reaction AlH2(Me-amd)* → AlH(Me-amd)* + H* on Al/Ir-terminated IrAl(110), Me-amd: N,N'-dimethylacetamidinate
functional: r2SCAN+rVV10//rev-vdW-DF2
remark: the same calculation in rev-vdW-DF2 missed its lab check
energy of the transition state relative to the gas-phase reactant: -4.35 eV